First-principles data

According to HSEsol, a Ba2AuSe(010) slab (Pmmn, no. 59) (13.1 Å film) has a calculated band gap of 0.00 eV.
According to HISS+SOC, a SrZnGa(11-20) slab (P6_3/mmc, no. 194) (4.5 Å film) has a calculated band gap of 0.00 eV.
At the DFT-HSE06 level, a (100) film of YbRu2Si2 (about 8 Å thick, with Co for the outermost Ru) shows a calculated band gap of 0.00 eV.
According to DFT-HSE06, the (110) surface of RbK2H2F (I4/mmm) (5.6 Å film) has a calculated band gap of 3.66 eV.
According to DFT (LDA), a SrCuAs(11-20) slab (P-6m2, no. 187) (8.3 Å film) has a calculated band gap of 0.30 eV.
According to N12-SX, In6PSb5 (Pmm2) has a calculated band gap of 0.23 eV.
At the r²SCAN+D3(BJ) level, an atomically thin sheet of Ta2TiPt2Se10 (Cm, no. 8) (1 layer) shows a calculated band gap of 0.00 eV.
According to sX-LDA, InAl2P2Sb (I-4m2, no. 119) has a calculated band gap of 1.16 eV.
At the DFT-HSE06 level, Ta3V3CrGa (R3, no. 146) shows a calculated band gap of 0.00 eV.
According to DFT-PBEsol, FeCoPt6 (Fm-3m, no. 225) has a calculated band gap of 0.00 eV.
According to DFT-HSE06, the (001) surface of RuP3 (P-1) (18.1 Å film) has a calculated band gap of 0.00 eV.
According to DFT-HSE06, Ca6Cu6As3PSb2 (P-6, no. 174) has a calculated band gap of 0.30 eV.
At the HSE12 level, TiAgAl2 (I-4m2, no. 119) shows a calculated band gap of 0.00 eV.
At the DFT-HSE06 level, an atomically thin sheet of HfS3 (hafnium trisulfide) shows a calculated band gap of 1.84 eV.
At the HISS level, a Zr4TiC5(110) slab (I4/mmm, no. 139) (4.6 Å film) shows a calculated band gap of 0.00 eV.
At the DFT-r2SCAN level, LaYNi2Ge4 (Amm2, no. 38) shows a calculated band gap of 0.00 eV.
At the DFT-HSE06 level, the (001) surface of Fe5Co6Al (Immm) (17.9 Å film) shows a calculated band gap of 0.00 eV.
At the HISS level, MgVI4 (P2/m, no. 10) shows a calculated band gap of 4.42 eV.
At the DFT-HSE06 level, a MoRh(110) slab (P4/mmm, no. 123) (9.6 Å film) shows a calculated band gap of 0.00 eV. In the lab, bulk MoRh (phase not stated) shows a band gap of 0 eV (a metal, no gap).
According to DFT-HSE06, Na6OTe2 (P-3m1) has a calculated band gap of 2.23 eV.
According to DFT-HSE06, BaSrNi2Pb6 (Amm2, no. 38) has a calculated band gap of 0.00 eV.
At the r²SCAN-L level, Hf2Si (I4/mcm) shows a calculated band gap of 0.00 eV.
At the DFT-PBEsol level, Fe3Co2NiGe3 (Amm2, no. 38) shows a calculated band gap of 0.00 eV.
At the DFT-HSE06 level, a (001)-oriented surface of SrPO3F (strontium monofluorophosphate) (P2_1/c, no. 14) (10.3 Å film) shows a calculated band gap of 6.59 eV.